DFT results

NbN (P-6m2), Mn migration by the vacancy mechanism, on Nb's site, paired with a vacancy of Nb by r²SCAN (remark: not checked against measurements) => solute–vacancy binding energy (positive = attractive) 0.22 eV
Fe-on-Ga substitution near the Si₃N₄/polar GaN interfaces, 3.2 Å into the GaN from interface 1, the Ga face, (0001), of GaN against Si3N4 by r²SCAN (remark: one site in one model; shallow levels aren't counted) => stable defect charge at EF − EV = 0, with EV that of GaN 0.00 e, stable defect charge state at EF = EC of GaN -1 e
amorphous In-Ga-Zn oxide (In:Ga:Zn = 2:1:3), O atom (bonded to 2 In, 1 Ga and 1 Zn; 2.64 Å from the defect) at interstitial H (charge -1; as H on metal; nearest metals In at 1.8 Å, Ga at 1.9 Å, Zn at 2.5 Å, Zn at 3.2 Å and In at 3.3 Å) by r²SCAN (remark: not checked against measurements; a learned potential made the glass; usually not the lowest form at this charge; includes a lasting rearrangement of the glass; without the cell's charged background, about 0.2 eV higher per unit of positive charge; with the core hole its sign may differ) => initial-state O 1s binding energy relative to the average for oxygen in the defect-free film -0.21 eV, initial-state ΔBE(O 1s) vs. the same atom without the defect -0.17 eV
La₂Si₂O₇ with an amorphous structure, reaction Si-O + HF → Si-F + H-O of one molecule with one Si-O bond, at one 1.66 Å bond picked as typical, with the attacked Si bonded to 4 O, and the leaving O to 2 Si at an angle of 118° to the bond by r2SCAN+rVV10 (remark: a learned potential made the glass; the highest of 2 saddles; the attacked bond doesn't fully break) => calculated HOMO–LUMO gap of the transition-state cell at Γ 4.81 eV
amorphous In-Zn-O with In:Zn = 1:3, O atom (bonded to 3 In and 1 Zn; to 2 In and 2 Zn without the defect; 3.19 Å from the defect) at an O vacancy holding one H (charge -1; as H on metal; the missing O was bonded to 3 In and 1 Zn; nearest metals In at 1.6 Å, In at 2.0 Å, Zn at 2.3 Å, In at 2.7 Å and In at 3.6 Å) by HSE06 on r2SCAN geometries (remark: such values missed their lab check; a learned potential made the glass; it may ionize in a larger cell; metals trap two of the electrons, and in HSE06 such forms are almost never as stable as charge +1) => ¹⁷O quadrupolar coupling constant C_Q 2.50 MHz
AuAl₂ (gold dialuminide) (Fm3̄m, cubic), unsupported nanowire of diameter 0.59 nm with its axis along [100], made, 9 atoms per repeat, as Al6Au3 by RPBE on rescaled r2SCAN geometries (remark: partly reconstructed from the ideal cut; run without spin, though it may be magnetic) => DOS at EF 0.758 states/(eV atom)
Si (elemental silicon) (Fd3̄m, cubic), Co dopant on the Si lattice site at the Shockley partial with 30° between its line and Burgers vector, Burgers vector 1/6⟨112⟩, line along ⟨110⟩, glide plane (111), core structure: glide set, with its core atoms paired along the line, one defect per 15.4 Å of line by r²SCAN (remark: this method missed its lab check; for the charge and state that HSE06 prefers) => Eb to the dislocation (Eb > 0 attractive), EF − E_VBM = 0.14 eV 0.52 eV, Eb to the dislocation (Eb > 0 attractive), EF − E_VBM = 0.73 eV 0.68 eV
ZrO₂, tetragonal, S.G. P42/nmc, cation sites 3.12% La and 3.12% V, stress-free, one quasi-random Zr30LaVO64 cell by r2SCAN+rVV10 (remark: this method missed its lab check) => average clamped static dielectric constant 42.2, smallest principal component of the clamped static dielectric tensor 20.7, middle eigenvalue of the static dielectric tensor at fixed strain 51.8, highest principal component of the static clamped-strain permittivity 54.1